Calculated properties

We ran rev-vdW-DF2//r²SCAN+rVV10 on the reaction O-H* + GaMe3 → O-GaMe2* + CH4 (first ligand exchange) on hydroxylated bixbyite In2O3(111), with 3.4 bridging OH per nm² (1.78 nm² cell) (remark: r2SCAN+rVV10 missed its lab check on barriers; a higher saddle may lie on the way) and found that its activation energy from the adsorbed state is 0.75 eV, its ETS relative to separated reactants is -0.39 eV, its barrier for the back reaction out of an intermediate is 1.45 eV and its overall reaction barrier, maximum energy rise from any state to a subsequent state, including product desorption is 0.75 eV.
When the reaction O-GeH3* + O3 → O-GeH2(OOOH)* (oxidant's insertion; following O-H* + Ge2H6 → O-GeH3* + GeH4; the grafted Ge is bonded to one O of the surface; GeH3 = germyl) on α-cristobalite SiO₂(101) terminated by 4.9 non-geminal single silanol groups per nm² (in-plane supercell area 1.63 nm²) is calculated with r²SCAN+rVV10 (remark: not checked against measurements; one determinant describes ozone poorly), the activation energy from the adsorbed state is 0.15 eV, the ETS relative to separated reactants is -0.20 eV, the reverse activation energy is 2.90 eV and the maximum uphill energy along the reaction pathway, from any state to any later one is 0.15 eV.
When the etch step *GaCl + HCl(g) → *GaCl-Cl + H (on 1 As), where Cl is shared with In (HCl splitting its H-Cl bond; once the site has reacted with 1 HCl) on bare In0.5Ga0.5As(110) (1.46 nm² cell) is calculated with RPBE//r²SCAN+rVV10 (remark: not checked against measurements; a barrierless path may exist; the alloy is an ordered stand-in; the molecule first splits at other atoms), the reaction barrier with an intermediate as the reference is 0.55 eV, the TS energy relative to isolated reactants is 0.22 eV and the reverse energy barrier ΔE‡ relative to an intermediate is 0.44 eV.
When the etch step (*AsH)(*F)GaF2 → the surface without it + GaF3(g) (GaF3 leaving; once the site has reacted with 3 HF) on bare (110)-oriented GaAs substrate (A_cell = 1.35 nm²) is calculated with rev-vdW-DF2//r²SCAN+rVV10 (remark: not checked against measurements; it's only for a move to another site; the saddle may be that of another motion), the reaction barrier height is 0.54 eV, the reverse activation energy relative to the adsorbed products is 0.52 eV and the effective barrier (largest energy rise from an earlier to a later state along the pathway, including desorption) is 1.68 eV.
When the reaction Ge-H* + ZnEt2 → Ge-Et* + ZnHEt (ligand's swap with surface hydrogen) on Ge(100)-(2×1) with H-Ge-Ge-H surface dimers (in-plane supercell area 1.28 nm²) is calculated with r²SCAN+rVV10 (remark: not checked against measurements), the activation energy from the adsorbed state is 1.34 eV, the ETS relative to separated reactants is 0.76 eV, the reverse activation energy from the adsorbed products is 1.47 eV and the overall reaction barrier, maximum energy rise from any state to a subsequent state, including product desorption is 1.34 eV.
We ran rev-vdW-DF2//r²SCAN+rVV10 on the ligand transfer F* + Si(CH3)3(NMe2) → NMe2* + SiF(CH3)3, which hands NMe2 to a top Al atom (originally bonded to 6 F) on α-AlF3(01-12) at its sixfold site (1.92 nm² cell) (remark: r2SCAN+rVV10 missed its lab check on barriers; a higher saddle may lie on the way; the barrier may be largely the molecule's release from another site) and found that its activation energy from the adsorbed state is 0.92 eV, its transition state energy with respect to the separated reactants is -0.27 eV, its reverse activation energy from the adsorbed products is 0.86 eV and its overall activation energy with desorption included, taken as the largest climb from any state to a later one is 1.45 eV.
When the reaction O-H* + ZnEt2 → O-ZnEt* + C2H6 (first ligand exchange) on chlorinated α-Al2O3(0001), with 5.1 terminal Cl and 5.1 bridging OH per nm² (1.37 nm² cell) is calculated with ωB97M-V//r²SCAN+rVV10 (remark: r2SCAN+rVV10 missed its lab check on barriers; a lower path may exist), the activation energy from the adsorbed state is 0.83 eV, the ETS relative to separated reactants is 0.39 eV, the barrier for the back reaction out of an intermediate is 2.52 eV and the overall reaction barrier, maximum energy rise from any state to a subsequent state, including product desorption is 0.83 eV.
We ran r²SCAN on r²SCAN+rVV10 geometries on the reaction Ge-Ge + H2O → Ge-OH + H-Ge of one molecule with one Ge-Ge bond in a-GeSe (3-bond average, typical sites) (remark: barely checked against measurements; a learned potential made the glass; probably about 0.2 eV too low, to judge by coupled cluster on molecules; many such bonds gave no path; at some sites the attacked bond doesn't fully break; at some sites it includes the molecule's move from another atom, where it may react more easily) and found that its energy barrier relative to the most stable pre-reaction complex at the bond is 2.08 eV.
When the ligand transfer F* + SiHCl(CH3)2 → H* + SiFCl(CH3)2, which hands H to a top In atom (originally bonded to 6 F) on InF₃ (011̄2) (1.17 nm² slab cell) is calculated with RPBE//r²SCAN+rVV10 (remark: r2SCAN+rVV10 missed its lab check on barriers; other bonds change too), the activation energy from the adsorbed state is 0.28 eV, the transition state energy with respect to the separated reactants is 0.50 eV, the reverse activation energy from the adsorbed products is 0.82 eV and the overall activation energy with desorption included, taken as the largest climb from any state to a later one is 0.50 eV.
We ran r²SCAN+rVV10 on the reaction Se-Se + HBr → Se-Br + H-Se of one molecule with one Se-Se bond in a-GeSe₂ (3-bond average, typical sites) (remark: barely checked against measurements; a learned potential made the glass; probably about 0.2 eV too low, to judge by coupled cluster on molecules; many such bonds gave no path; at some sites the attacked bond doesn't fully break) and found that its energy barrier relative to the most stable pre-reaction complex at the bond is 1.44 eV.
We ran rev-vdW-DF2//r²SCAN+rVV10 on the etch step I2(g) → I (on a further Si) + I (on a further Si), with the surface's Si-Si parted, and Si-H formed (the first reaction of I2 near the Si-Si back bond of (*Si)(*SiH)2SiI) on (110) surface of silicon with every outermost atom terminated by a single hydrogen atom (A_cell = 1.25 nm²) (remark: r2SCAN+rVV10 missed its lab check on barriers; a lower path may exist; another bond may react more easily) and found that its activation energy from the adsorbed state is 1.31 eV, its TS energy relative to isolated reactants is 0.81 eV and its reverse activation energy is 0.13 eV.
When the reaction Ga(CH3)3(g) → Ga(CH3)2* + CH3* (dissociative adsorption; Ga(CH3)2 goes to the As atom and CH3 to the In atom) at a threefold atom at the trench's edge and the dimer atom that it bears (bare In and bare As) on clean InAs(001)-β2(2×4) (2.96 nm² cell) is calculated with HSE06-D3(BJ)//r²SCAN+rVV10 (remark: r2SCAN+rVV10 missed its lab check on barriers), the activation energy from the adsorbed state is 0.00 eV, the ETS relative to separated reactants is -0.92 eV, the reverse activation energy is 0.46 eV and the maximum uphill energy along the reaction pathway, from any state to any later one is 0.00 eV.
When the etch step (*C)3Si• + CH3Cl(g) → (*C)3SiCl + CH3(g) (the dangling bond taking Cl from CH3Cl) on 4H-SiC(0001), with one H on each top Si atom (0.98 nm² cell) is calculated with RPBE//r²SCAN+rVV10 (remark: r2SCAN+rVV10 missed its lab check on barriers; on the hexagonally stacked one of this polytype's two terraces; semilocal DFT tends to lower or remove radicals' barriers), the activation energy from the adsorbed state is 0.23 eV, the TS energy relative to isolated reactants is 0.31 eV, the reverse energy barrier ΔE‡ relative to an intermediate is 0.94 eV and the effective barrier (largest energy rise from an earlier to a later state along the pathway, including desorption) is 0.31 eV.
When the ligand transfer F* + CCl4 → Cl* + CFCl3, which hands Cl to a top Zn atom (originally bonded to 5 F) on ZnF₂ (110) (1.65 nm² slab cell) is calculated with rev-vdW-DF2//r²SCAN+rVV10 (remark: r2SCAN+rVV10 missed its lab check on barriers; the saddle may be that of another motion), the activation energy from the adsorbed state is 0.92 eV, the transition state energy with respect to the separated reactants is 0.35 eV, the reverse activation energy from the adsorbed products is 1.37 eV and the overall activation energy with desorption included, taken as the largest climb from any state to a later one is 0.92 eV.
We ran RPBE//r²SCAN+rVV10 on the reaction O-H* + Ti(NMe2)4 → O-Ti(NMe2)3* + HNMe2 (first ligand exchange) on AlN (101̄0) surface, OH:Al = 1:1 and H:N = 1:1 in the top layer, OH on Al and H on N (in-plane supercell area 0.93 nm²) (remark: r2SCAN+rVV10 missed its lab check on barriers; a lower path may exist) and found that its activation energy from the adsorbed state is 0.22 eV, its ETS relative to separated reactants is 1.41 eV and its overall reaction barrier, maximum energy rise from any state to a subsequent state, including product desorption is 1.41 eV.
We ran rev-vdW-DF2//r²SCAN+rVV10 on the reaction PH3(g) + Cl* → PH2* + HCl(g) (exchange with a surface group; the molecule's H atom bonds to the surface group's Cl atom, and the rest of the molecule stays on the surface) at a surface Ga atom on otherwise clean GaP(110) (H on an adjacent P atom, 1.25 nm² surface cell) (remark: not checked against measurements; the barrier may be largely the molecule's release from another site; the saddle may be that of another motion) and found that its activation energy from the adsorbed state is 1.58 eV, its TS energy relative to isolated reactants is 0.57 eV, its reverse activation energy relative to the adsorbed products is 0.03 eV and its effective barrier with desorption included (largest climb from any state to a later one along the reaction path) is 1.93 eV.
We ran HSE06-D3(BJ)//r²SCAN+rVV10 on the etch step (*Si)SiCl3 + HCl(g) → *SiH + SiCl4(g) (HCl breaking the last Si-Si back bond; once the site has reacted with 2 HCl) on (2×1) Si₀.₅Ge₀.₅(100) with one chlorine atom chemisorbed on each atom of the surface dimers (on the Si atom starting with three Si–Cl bonds (2.04, 2.04, 2.04 Å) and one Si–Si bond (2.38 Å), rupture of the 2.38 Å bond, 1.22 nm² per cell) (remark: r2SCAN+rVV10 missed its lab check on barriers; a higher saddle may lie on the way; a lower path may exist; includes the strain of a crowded layer; one random arrangement of the alloy) and found that its activation energy from the adsorbed state is 2.00 eV, its TS energy relative to isolated reactants is 1.82 eV and its effective barrier (largest energy rise from an earlier to a later state along the pathway, including desorption) is 2.00 eV.
We ran RPBE//r²SCAN+rVV10 on the etch step *NbOCl + *Cl → NbOCl2(g) (the Nb is an adatom, and takes Cl from the terrace) on Nb(110) with a terrace Cl coverage of 3.3 nm⁻² (1.23 nm² slab cell) (remark: not checked against measurements) and found that its barrier height is 0.52 eV.
When the reaction Si-N + CH3OH → Si-OCH3 + H-N of one molecule with one Si-N bond in a-Si₂N₂O (bond with min. ETS among those tested) is calculated with r²SCAN+rVV10 (remark: barely checked against measurements; a learned potential made the glass; probably about 0.2 eV too low, to judge by coupled cluster on molecules; the attacked bond doesn't fully break; includes the molecule's move from another atom, where it may react more easily), the energy barrier relative to the most stable pre-reaction complex at the bond is 1.05 eV.
When the ligand transfer F* + GeCl4 → Cl* + GeFCl3, which hands Cl to a top Al atom (originally bonded to 4 F and 2 O) on amorphous AlOF (1.39 nm² slab cell) is calculated with r²SCAN+rVV10 (remark: this method missed its lab check on barriers; one site of one small amorphous model; the starting site has a lower form), the activation energy from the adsorbed state is 0.91 eV, the transition state energy with respect to the separated reactants is 0.37 eV, the reverse activation energy from the adsorbed products is 0.95 eV and the overall activation energy with desorption included, taken as the largest climb from any state to a later one is 0.99 eV.
When the reaction O-TaCl4* + H2O → O-TaCl3(OH)* + HCl (co-reactant's ligand exchange; following O-H* + TaCl5 → O-TaCl4* + HCl; the grafted Ta is bonded to two O of the surface) on hydroxylated monoclinic-phase HfO₂(001) at 7.6 bridging OH per nm² (A_cell = 1.06 nm²) is calculated with r²SCAN+rVV10 (remark: this method missed its lab check on barriers; a higher saddle may lie on the way; the barrier may be largely the molecule's release from another site), the activation energy from the adsorbed state is 1.25 eV, the TS energy relative to isolated reactants is -0.01 eV and the Eb,rev from an intermediate state is 0.45 eV.
We ran rev-vdW-DF2//r²SCAN+rVV10 on the ligand transfer O* + CH3COCl → O-CO(CH3)* + Cl*, which hands Cl to a top Mo atom (originally bonded to 6 O) on clean (010)-oriented α-MoO₃ slab (1.29 nm² slab cell) (remark: not checked against measurements; the slab may be too thin) and found that its activation energy from the adsorbed state is 1.25 eV, its transition state energy with respect to the separated reactants is 0.96 eV, its reverse activation energy is 0.57 eV and its effective activation energy Ea,eff (largest uphill climb from any state to a later one) is 1.25 eV.
We ran ωB97M-V//r²SCAN+rVV10 with a CCSD(T) cluster correction on the reaction PH2* → PH* + H* (decomposition of an adsorbed fragment; the group's H moves to a surface C atom that is bonded to its site) at the two atoms of one dimer (C-PH2 and bare C) on 2×1-reconstructed diamond(001) surface, otherwise fully H-terminated (in-plane supercell area 1.01 nm²) (remark: r2SCAN+rVV10 missed its lab check on barriers) and found that its forward activation energy is 0.78 eV and its reverse activation energy is 1.92 eV.
When the reaction N-H* + N-Si(NH2)3* → (N)2Si(NH2)2* + NH3 (condensation; following N-H* + SiCl4 → N-SiCl3* + HCl and then N-SiCl3* + NH3 → N-SiCl2(NH2)* + HCl and then N-SiCl2(NH2)* + NH3 → N-SiCl(NH2)2* + HCl and then N-SiCl(NH2)2* + NH3 → N-Si(NH2)3* + HCl; the grafted Si is bonded to one NH of the surface) on β-Si3N4(0001) with 6.0 NH2 and 6.0 NH per nm² (1.50 nm² cell) is calculated with HSE06-D3(BJ)//r²SCAN+rVV10 (remark: not checked against measurements; a higher saddle may lie on the way), the activation energy Ea is 2.09 eV.